Simulation summary

crystal; space group; system; functional; remark; result
VSi2C3; Cmc21; Cmc21 atomic arrangement with 44% mixed pairs; MN15-L; -; "DOS within ~0.4 eV of E_F 0.236 states/eV per atom; spin polarization P close to the Fermi level 99.81 %; maximum local spin moment 1.057 μB"
NbMoCo; Cm; atomic ordering with Cm symmetry; DFT (LDA); -; DOS within ~0.4 eV of E_F 1.044 states/eV per atom
Zr3GeP; Cmcm; -; HSEsol; -; DOS within ~0.2 eV of E_F 0.476 states/eV per atom
WSe2; Pa-3; 8 GPa; OFR2; doubtful: it includes the strain energy of another functional's geometry; ΔH relative to P-6m2 543.4 meV/atom
Co2PtPd; P4/mmm; spins alternating (100) planes; DFT-PBEsol; -; V/N 12.7 A^3/atom
MnS6F2; C2/m; -3.6% isotropic strain within the (010) plane; LDA+U; -; maximum local spin moment 4.169 μB
PtNi3Ge4; Pm; -; MACE-MPA-0 (machine-learned potential); -; enthalpy of formation -0.34 eV/atom
Na6GeSO8; I41/amd; -; DFT-r2SCAN; -; calculated band gap E_g 3.27 eV
Sr2HfSe4; P21/m; constrained to the Ba2HfSe4 lattice; GLLB-SC; -; calculated min. direct gap 4.158 eV
Ba2PtHgN; P4/mmm; -; MACE-MPA-0 (machine-learned potential); -; "elastic stiffness c44 15.74 GPa; VRH Poisson's ratio 0.308; v_L (polycrystal) 2.944 km/s; polycrystalline transverse sound velocity 1.551 km/s; Debye temperature from elastic wave velocities 170.8 K"
Cs4Ag2PAs; Amm2; -; DFT-r2SCAN; doubtful; effective mass of electrons 0.40 m₀
CdSc2SiO6; R3; constrained to the CdIn2SiO6 lattice; DFT-r2SCAN; -; effective mass of electrons 0.58 m₀